First-principles data

formula	case	functional	remark	result
product complex of the gas-phase reaction Hf(CH3O)3Cp + Si(OH)(CH3)(OSiH3)2 → Hf(OSi(CH3)(OSiH3)2)(CH3O)2Cp + CH3OH	singlet; second reactant: a molecular model of a silanol beside a methyl; surface modeled: a low-k organosilicate	ωB97X-D3(BJ)	-	r(Hf–O) of the scissile bond 2.40 Å; Mayer bond order for the hafnium–oxygen bond that undergoes cleavage in the reaction 0.35; r(H–O) of the scissile bond 3.32 Å; Mayer bond order for the hydrogen–oxygen bond that undergoes cleavage in the reaction 0.00; r_Hf–O (bond formed during the reaction) 1.99 Å; MBO of the Hf–O bond that forms in the reaction 0.86
the gas-phase reaction HfI4 + Si(OOH)(OSiH3)3 → Hf(OOSi(OSiH3)3)I3 + HI	second reactant: a molecular model of a hydroperoxide; surface modeled: silica	ωB97X-D3(BJ)	the new group bends back onto the metal, which a surface may not allow	newly formed Hf–O bond distance in product 1 2.03 Å; Mayer bond order (MBO) of the newly formed Hf–O bond in the first product 0.82; partial atomic charge (Hirshfeld) on Hf in product 1 0.48 e
transition state of the gas-phase reaction Hf(CH3O)3Cp + B(OH)(OSiH3)2 → Hf(OB(OSiH3)2)(CH3O)2Cp + CH3OH	singlet path; second reactant: a molecular model of boron's hydroxyl; surface modeled: silica	ωB97X-D3(BJ)	-	distance between the Hf and O atoms of the bond being broken 2.16 Å; bond order (Mayer) of the Hf–O bond undergoing cleavage 0.59; distance between the H and O atoms of the bond being broken 1.20 Å; bond order (Mayer) of the H–O bond undergoing cleavage 0.45; interatomic distance R(Hf-O) of the incipient bond 2.28 Å; Mayer bond order of the forming Hf-O bond 0.43
first transition state in the aqueous cleavage of the Hf-O bond of Hf(OH)3-OTi(OH)3 (a cluster model of doped or mixed HfO2) by HCl	3 further explicit waters, etchant at 1 mol/L, its parts already together, a path on which the metal first binds the new group; at this point: Hf-Cl forms	B3LYP-D4/C-PCM	-	distance between the central Hf and the leaving O 2.044 Å; absolute value of the imaginary frequency 108 1/cm; hafnium–chlorine separation along the forming bond 3.279 Å; entering group–reaction centre–leaving group angle 79 degrees
intermediate of the gas-phase reaction Hf(CH3O)(MeCp)2(CH3) + cyclo[NHSiH2NHSiH2] → Hf(NHSiH2NHSiH2OCH3)(MeCp)2(CH3)	singlet, with both the old and the new bonds; second reactant: a molecular model of a silazane ring of two Si; surface modeled: silicon nitride	ωB97X-D3(BJ)	-	r(Hf–O) of the scissile bond 2.37 Å; Mayer bond order for the hafnium–oxygen bond that undergoes cleavage in the reaction 0.28; r(Si–N) of the scissile bond 2.00 Å; Mayer bond order for the silicon–nitrogen bond that undergoes cleavage in the reaction 0.63; r_Hf–N (bond formed during the reaction) 2.24 Å; MBO of the Hf–N bond that forms in the reaction 0.60
the product complex of the gas-phase reaction Hf(CH3O)(MeCp)2(CH3) + Si(OH)(NH2)3 → Hf(OSi(NH2)3)(MeCp)2(CH3) + CH3OH	singlet; second reactant: a molecular model of a silanol on nitride; surface modeled: silicon nitride	ωB97X-D3(BJ)	-	r(Hf–O) of the scissile bond 4.10 Å; Mayer bond order for the hafnium–oxygen bond that undergoes cleavage in the reaction 0.00; r(H–O) of the scissile bond 2.96 Å; Mayer bond order for the hydrogen–oxygen bond that undergoes cleavage in the reaction 0.00; r_Hf–O (bond formed during the reaction) 1.97 Å; MBO of the Hf–O bond that forms in the reaction 0.93
third transition state in the aqueous cleavage of the Hf-O bond of Hf(OH)3-OZr(OH)3 (a cluster model of doped or mixed HfO2) by HF with H3O⁺	3 further explicit waters, etchant at 1 mol/L, its parts already together, a path on which the metal first binds the new group; at this point: Hf-O breaks	B3LYP-D4/C-PCM	-	distance between the central Hf and the leaving O 3.223 Å; absolute value of the imaginary frequency 78 1/cm
the gas-phase reaction Hf(CH3)2Cp2 + C6H5OH → Hf(OC6H5)(CH3)Cp2 + CH4	second reactant: a molecular model of a phenolic hydroxyl; surface modeled: an oxidised carbon mask, or a resist	ωB97X-D3(BJ)	-	newly formed Hf–O bond distance in product 1 1.99 Å; Mayer bond order (MBO) of the newly formed Hf–O bond in the first product 0.94; partial atomic charge (Hirshfeld) on Hf in product 1 0.57 e; d(H–C) of the new bond in the second product 1.10 Å; MBO of the newly formed H–C bond in product 2 1.00
first intermediate in the aqueous cleavage of the Hf-O bond of HfF3-OSi(OH)3 (a cluster model of a silicate of Hf) by HF2⁻	3 further explicit waters, etchant at 1 mol/L, a path on which the metal first binds the new group; at this point: with the bond whole and a new group other than water on the metal	B3LYP-D4/C-PCM	-	distance between the central Hf and the leaving O 2.041 Å
gaseous Hf(OMe)3(OiPr)	-	PBE0-D3(BJ)	-	distance from the central Hf to the ligand O atom 1.916 Å; partial charge on the central Hf from IAO population analysis 1.57 e; net Bader charge on the Hf center 2.69 e
gaseous Hf(OH)3	-	PBE0-D3(BJ)	-	distance from the central Hf to the ligand O atom 1.916 Å; partial charge on the central Hf from IAO population analysis 1.21 e; net Bader charge on the Hf center 2.12 e
ligand-transfer intermediate in the gas-phase reaction Hf(CH3O)4 + BH3 → HfH(CH3O)3 + BH2OCH3	singlet, with both the old and the new bonds	ωB97X-D3(BJ)	-	r(Hf–O) of the scissile bond 2.19 Å; Mayer bond order for the hafnium–oxygen bond that undergoes cleavage in the reaction 0.44; r(B–H) of the scissile bond 1.25 Å; Mayer bond order for the boron–hydrogen bond that undergoes cleavage in the reaction 0.76; r_Hf–H (bond formed during the reaction) 2.24 Å; MBO of the Hf–H bond that forms in the reaction 0.20
the gas-phase reaction HfI4 + B(OH)(OSiH3)2 → Hf(OB(OSiH3)2)I3 + HI	second reactant: a molecular model of boron's hydroxyl; surface modeled: silica	ωB97X-D3(BJ)	the new group bends back onto the metal, which a surface may not allow	newly formed Hf–O bond distance in product 1 1.99 Å; Mayer bond order (MBO) of the newly formed Hf–O bond in the first product 0.97; partial atomic charge (Hirshfeld) on Hf in product 1 0.54 e
the first transition state in the aqueous cleavage of the Hf-O bond of Hf(OH)3-OSi(OH)3 (a cluster model of a silicate of Hf) by F⁻	3 further explicit waters, etchant at 1 mol/L, a path on which the metal first binds the new group; at this point: Hf-F forms	B3LYP-D4/C-PCM	-	distance between the central Hf and the leaving O 2.017 Å; absolute value of the imaginary frequency 80 1/cm; hafnium–fluorine separation along the forming bond 3.070 Å; entering group–reaction centre–leaving group angle 78 degrees
transition state of the gas-phase reaction Hf(CH3O)3Cp + cyclo[OSiH2OSiH2OSiH2] → Hf(OSiH2OSiH2OSiH2OCH3)(CH3O)2Cp	singlet path; second reactant: a molecular model of a siloxane ring of three Si; surface modeled: silica	ωB97X-D3(BJ)	-	distance between the Hf and O atoms of the bond being broken 2.17 Å; bond order (Mayer) of the Hf–O bond undergoing cleavage 0.44; distance between the Si and O atoms of the bond being broken 1.82 Å; bond order (Mayer) of the Si–O bond undergoing cleavage 0.70; interatomic distance R(Hf-O) of the incipient bond 2.21 Å; Mayer bond order of the forming Hf-O bond 0.37
gaseous Hf(OiPr)4	name: tetraisopropoxohafnium	ωB97X-D3(BJ)	-	hafnium–oxygen distance (centre to ligand) 1.939 Å; minimum O-Hf-O angle 109 degrees; largest angle subtended at Hf by two O atoms 110 degrees